First-principles data

Formula	System	Functional	Remark	Result
alpha-quartz silica	aluminum substitutional on silicon complexed with copper in an interstitial position, charge -1, spin 1/2, about C2 symmetry, nucleus: O with 1 Si at 1.60 Å, 1 Al at 1.75 Å and 1 Cu at 2.07 Å, 2.07 Å from the atom with the most spin, mean of 2 alike	r2SCAN on HSE06 geometries	this charge is never the stable one	quadrupolar coupling constant χ of oxygen-17 -3.40 MHz; net spin within the atom's Voronoi cell 0.018 electrons
zircon-type hafnium silicate	hydrogen in an interstitial position complexed with hydrogen in an interstitial position, charge -1, spin 1/2, about C2 symmetry, nucleus: O with 1 Si at 1.64 Å and 2 Hf at 2.12 to 2.31 Å, 1.98 Å from the atom with the most spin, mean of 2 alike	PBEsol on HSE06 geometries	this charge is never the stable one; the sign means little, as η is near 1	quadrupolar coupling constant χ of oxygen-17 -2.53 MHz